DFT results

the reaction of Hf(CH3O)3(OH) with H2O to form Hf(CH3O)2(OH)2 and CH3OH in the gas phase was studied in transition-state theory with Eckart tunneling on r2SCAN-D4//ωB97X-D3(BJ) (remark: the same calculation in ωB97M-V missed its lab check on rates; overstated, as the saddle lies below the reactants), where its log10 of the rate constant in cm³ molecule⁻¹ s⁻¹ (100 °C, high-pressure limit) equals -11.1, its log10 of the rate constant in cm³ molecule⁻¹ s⁻¹ (200 °C, high-pressure limit) equals -11.6, its log10 of the rate constant in cm³ molecule⁻¹ s⁻¹ (300 °C, high-pressure limit) equals -11.9 and its log10 of the rate constant in cm³ molecule⁻¹ s⁻¹ (400 °C, high-pressure limit) equals -12.1.

A Ga atom (bonded to 5 O; 3.85 Å from the defect) at an O vacancy (charge +2; the missing O was bonded to 3 Ga; nearest metals Ga at 2.4 Å, Ga at 2.5 Å, Ga at 2.7 Å, Ga at 3.1 Å and Ga at 3.7 Å) in amorphous Ga2O3 was studied in HSE06 on r2SCAN geometries (remark: such values missed their lab check; a learned potential made the glass; includes a lasting rearrangement of the glass), where its quadrupole coupling C_Q of ⁷¹Ga equals 10.7 MHz.

Within TASK, an O vacancy with added SH near the interface of amorphous Al2O3 on amorphous InGaZnO4 (0.6 Å into the amorphous Al2O3 from interface 1) (remark: one site in one model; shallow levels aren't counted; the passivant doesn't stay bonded at the defect; the defect moves or rebonds away from this site; includes a wider rearrangement of the stack; a more oxidized form may be more stable; its depth differs with its charge) is found to have a stable charge with the Fermi level at the VBM of amorphous InGaZnO4 of 5 e.

The reaction HF(g) → HF(surface, split or whole) on (1-102)-oriented α-Al2O3 with 4.1 HF/nm² adsorbed on a previously adsorbate-free surface (1.22 nm² cell) was studied in (RPA+rSE)@PBEsol//r2SCAN+rVV10 (remark: not checked against measurements), where its mean reaction energy (from zero up to this coverage) equals -2.23 eV.